| Formula | Space group | Case | experiment | Functional | Result |
|---|---|---|---|---|---|
| CdI2-type GeI2 | P-3m1 | - | cohesive energy 2.31 eV per atom (heats of formation) | r2SCAN+rVV10 | mass density 5.09 g cm⁻³; decomposition energy ΔE_d (compound minus competing phases) -42 meV atom⁻¹; cohesive energy (E_coh) 2.63 eV per atom |
| Dion–Jacobson layered perovskite Ta₂LaCsO₇ | - | - | - | r2SCAN | mass density 7.14 g cm⁻³; decomposition energy ΔE_d (compound minus competing phases) 6 meV atom⁻¹; cohesive energy (E_coh) 6.86 eV per atom |
| VTa₃P₄ | P6₃/mmc, #194 | no spin | - | r2SCAN | mass density 9.78 g cm⁻³; cohesive energy (E_coh) 6.23 eV per atom; electronic density of states at the Fermi level N(E_F) 0.376 per eV per atom |
| FeCoPd | P4mm | - | - | r2SCAN | mass density 9.62 g cm⁻³; decomposition energy ΔE_d (compound minus competing phases) 40 meV atom⁻¹; cohesive energy (E_coh) 4.63 eV per atom; electronic density of states at the Fermi level N(E_F) 0.47 per eV per atom |
| CuHf₂Ge₂PS | P4/nmm, #129 | - | - | r2SCAN | mass density 9.19 g cm⁻³; decomposition energy ΔE_d (compound minus competing phases) 32 meV atom⁻¹; cohesive energy (E_coh) 5.27 eV per atom; electronic density of states at the Fermi level N(E_F) 0.16 per eV per atom |
| GaW | P4/nmm, #129 | - | - | r2SCAN | mass density 13.55 g cm⁻³; decomposition energy ΔE_d (compound minus competing phases) 155 meV atom⁻¹; cohesive energy (E_coh) 5.30 eV per atom; electronic density of states at the Fermi level N(E_F) 0.28 per eV per atom |
| ordered In₀.₅Ga₀.₅N | P-42₁m, #113 | - | - | r2SCAN | mass density 6.61 g cm⁻³; decomposition energy ΔE_d (compound minus competing phases) 50 meV atom⁻¹; cohesive energy (E_coh) 4.03 eV per atom |
| AgIn₇Ge₇O₂₈S | P1, #1 | - | - | r2SCAN | mass density 5.53 g cm⁻³; decomposition energy ΔE_d (compound minus competing phases) 55 meV atom⁻¹; cohesive energy (E_coh) 4.61 eV per atom |
| Ga₄CuLi₃Si₈O₂₄ | P1, #1 | - | - | r2SCAN | mass density 3.97 g cm⁻³; decomposition energy ΔE_d (compound minus competing phases) 37 meV atom⁻¹; cohesive energy (E_coh) 5.75 eV per atom |
| CuNaS₂ | C2/m, #12 | - | - | r2SCAN | mass density 3.01 g cm⁻³; decomposition energy ΔE_d (compound minus competing phases) 60 meV atom⁻¹; cohesive energy (E_coh) 3.33 eV per atom; electronic density of states at the Fermi level N(E_F) 0.17 per eV per atom |
| Sb4B3N3 | P321 | - | - | r2SCAN | mass density 4.41 g cm⁻³; decomposition energy ΔE_d (compound minus competing phases) 26 meV atom⁻¹; cohesive energy (E_coh) 5.10 eV per atom |
| InMo₆Ta₆Mg₄GeC₉ | P1, #1 | - | - | r2SCAN | mass density 9.15 g cm⁻³; cohesive energy (E_coh) 6.42 eV per atom; electronic density of states at the Fermi level N(E_F) 0.37 per eV per atom |
| LiSbO2 | C2/c | - | - | r2SCAN | mass density 4.20 g cm⁻³; decomposition energy ΔE_d (compound minus competing phases) 37 meV atom⁻¹; cohesive energy (E_coh) 4.14 eV per atom |
| UN₂ | Fm-3m, #225 | - | density 11.73 g/cm³ (cubic, theoretical density) | r2SCAN | mass density 12.12 g cm⁻³; cohesive energy (E_coh) 6.57 eV per atom |
| DySbO₃ | Pnma, #62 | - | - | r2SCAN | mass density 7.50 g cm⁻³; decomposition energy ΔE_d (compound minus competing phases) 156 meV atom⁻¹ |
| Bi₃₁GaIn₃₂O | Pm, #6 | - | - | r2SCAN+rVV10 | mass density 8.67 g cm⁻³; cohesive energy (E_coh) 2.66 eV per atom; electronic density of states at the Fermi level N(E_F) 0.233 per eV per atom |
| PtFe₄Zn₁₁I₃₂ | P1, #1 | - | - | r2SCAN+rVV10 | mass density 4.81 g cm⁻³; decomposition energy ΔE_d (compound minus competing phases) 49 meV atom⁻¹; cohesive energy (E_coh) 2.40 eV per atom |
| La3TaSe3S4 | P63 | - | - | r2SCAN | mass density 5.43 g cm⁻³; decomposition energy ΔE_d (compound minus competing phases) 29 meV atom⁻¹; cohesive energy (E_coh) 5.53 eV per atom |
| ZrPbO₄ | P2/c, #13 | - | - | r2SCAN | mass density 7.64 g cm⁻³; decomposition energy ΔE_d (compound minus competing phases) 35 meV atom⁻¹; cohesive energy (E_coh) 5.63 eV per atom |
| In₂NbTi₂N₂ | R3m, #160 | - | - | r2SCAN | mass density 7.36 g cm⁻³; decomposition energy ΔE_d (compound minus competing phases) 116 meV atom⁻¹; cohesive energy (E_coh) 5.36 eV per atom; electronic density of states at the Fermi level N(E_F) 0.38 per eV per atom |
| Li₈Zn₄GaGe₂VS₁₆ | I-4, #82 | - | - | r2SCAN+rVV10 | mass density 2.87 g cm⁻³; decomposition energy ΔE_d (compound minus competing phases) 25 meV atom⁻¹; cohesive energy (E_coh) 3.73 eV per atom |
| ordered BeSiSb₀.₂₅As₁.₇₅ | P1, #1 | - | - | r2SCAN | mass density 4.20 g cm⁻³; decomposition energy ΔE_d (compound minus competing phases) 33 meV atom⁻¹; cohesive energy (E_coh) 3.75 eV per atom |
| FeMgSr₂Si₄O₁₂ | I4, #79 | - | - | r2SCAN | mass density 3.43 g cm⁻³; decomposition energy ΔE_d (compound minus competing phases) 90 meV atom⁻¹; cohesive energy (E_coh) 6.03 eV per atom |
| Y3Sb5O12 | I213 | - | - | r2SCAN | mass density 5.68 g cm⁻³; decomposition energy ΔE_d (compound minus competing phases) 272 meV atom⁻¹; cohesive energy (E_coh) 5.10 eV per atom |
| Au₇Ni | Fm-3m, #225 | - | - | revTPSS | mass density 18.39 g cm⁻³; electronic density of states at the Fermi level N(E_F) 0.38 per eV per atom |
| NiRh3 | Cmcm | - | - | r2SCAN | mass density 11.57 g cm⁻³; decomposition energy ΔE_d (compound minus competing phases) 34 meV atom⁻¹; cohesive energy (E_coh) 5.21 eV per atom; electronic density of states at the Fermi level N(E_F) 1.04 per eV per atom |
| La₃TlO₆ | Ia-3, #206 | - | - | r2SCAN | mass density 6.75 g cm⁻³; decomposition energy ΔE_d (compound minus competing phases) 80 meV atom⁻¹; cohesive energy (E_coh) 5.98 eV per atom |
| LaHf2NbN4 | R-3m | - | - | r2SCAN | mass density 10.56 g cm⁻³; decomposition energy ΔE_d (compound minus competing phases) 67 meV atom⁻¹; cohesive energy (E_coh) 6.93 eV per atom; electronic density of states at the Fermi level N(E_F) 0.33 per eV per atom |
| Nb₅Sc₂C₅ | P-1, #2 | - | - | r2SCAN | mass density 6.39 g cm⁻³; decomposition energy ΔE_d (compound minus competing phases) 50 meV atom⁻¹; cohesive energy (E_coh) 7.19 eV per atom; electronic density of states at the Fermi level N(E_F) 0.43 per eV per atom |
| Ti₂Au₂AgLiO₆ | C2/m, #12 | - | - | r2SCAN | mass density 7.95 g cm⁻³; decomposition energy ΔE_d (compound minus competing phases) -2 meV atom⁻¹; cohesive energy (E_coh) 5.17 eV per atom |
| Si₂O₃ | R32, #155 | - | - | r2SCAN+rVV10 | mass density 2.30 g cm⁻³; cohesive energy (E_coh) 6.24 eV per atom |
| As7I3 | P-3 | - | - | r2SCAN+rVV10 | mass density 4.71 g cm⁻³; decomposition energy ΔE_d (compound minus competing phases) 19 meV atom⁻¹; cohesive energy (E_coh) 2.64 eV per atom |